Q: What does DFT (PBEsol) give for SrCu6HgIn6O14 in R-3?
A: The ΔEf is -1.23 eV/atom.

Task: estimate the r2SCAN+rVV10 result for Hf2Be3Bi in R-3m.
Answer: ΔEf -0.13 eV/atom

Q: What does r2SCAN meta-GGA give for NaBa4Lu3H6O6 in R-3?
A: The ΔEf is -2.14 eV/atom.

Q: What does r2SCAN meta-GGA give for CuTcO4 in P-1?
A: The ΔEf is -1.26 eV/atom.

Q: What does DFT (PBEsol) give for Th2GeTe in R-3m?
A: The ΔEf is -1.00 eV/atom.

Task: estimate the r2SCAN meta-GGA result for NbCo4P2 in P42/mnm.
Answer: ΔEf -0.50 eV/atom

Q: What does HSE06 hybrid DFT give for Zn2OSe in I-42d?
A: The ΔEf is -1.10 eV/atom.

Q: What does r2SCAN meta-GGA give for Zn2Rh3O8 in R-3m?
A: The ΔEf is -1.05 eV/atom.

Q: What does r2SCAN meta-GGA give for Sr3Pd4H11 in Fmm2?
A: The ΔEf is -0.45 eV/atom.

Task: estimate the r2SCAN meta-GGA result for W3Ni4Pd5 in Pmmm.
Answer: ΔEf -0.02 eV/atom

Q: What does r2SCAN+rVV10 give for ZnGa2Se4 in C2?
A: The ΔEf is -0.74 eV/atom.

Task: estimate the r2SCAN+rVV10 result for Cs2Ta(O2)ClF4 in Cmc2_1.
Answer: ΔEf -2.77 eV/atom

Q: What does r2SCAN meta-GGA give for Y2GeO5 in C2/c?
A: The ΔEf is -3.18 eV/atom.

Q: What does r2SCAN+rVV10 give for SrAl2Si4S12 in P4/mcc?
A: The ΔEf is -1.07 eV/atom.

Task: estimate the r2SCAN+D4 result for Fr5SbTe4 in P1.
Answer: ΔEf -0.91 eV/atom

Q: What does r2SCAN+rVV10 give for LiUO3Cl in Imma?
A: The ΔEf is -2.82 eV/atom.

Q: What does r2SCAN+rVV10 give for CsSc12Te15 in P-62m?
A: The ΔEf is -1.41 eV/atom.

Task: estimate the r2SCAN+rVV10 result for K3BiSe3 in P2_13.
Answer: ΔEf -1.13 eV/atom

Q: What does r2SCAN meta-GGA give for Nb7Mo2C8 in C2/m?
A: The ΔEf is -0.52 eV/atom.

Task: estimate the r2SCAN meta-GGA result for RbSc3Ti3N7 in R3m.
Answer: ΔEf -1.79 eV/atom

Q: What does r2SCAN meta-GGA give for HfRhAs in P6_3mc?
A: The ΔEf is -1.02 eV/atom.

Q: What does r2SCAN meta-GGA give for Co5Pt7 in Cm?
A: The ΔEf is -0.10 eV/atom.

Task: estimate the r2SCAN+U result for Cu2MoO6 in P4_2/mnm (spin polarisation off).
Answer: ΔEf -1.08 eV/atom

Q: What does r2SCAN+rVV10 give for InAlS2 in C2/c?
A: The ΔEf is -0.94 eV/atom.